Calculated properties

* sulfur substituting for copper at the coincidence interface between Al-terminated θ-CuAl2(001) and N-terminated WC-type TaN(0001), substituting for Cu 2.6 Å from the interface plane, one solute atom per 1.08 nm², matched at 3:15 surface cells, rotated by 15°, TaN strained by 0.1% and -3.7%: r2SCAN (remark: not checked against measurements; an idealized interface, with no sites tried inside the TaN) segregation energy from its most stable form, off the lattice sites beside an empty Cu site, in bulk CuAl2 (negative if bound) -1.55 eV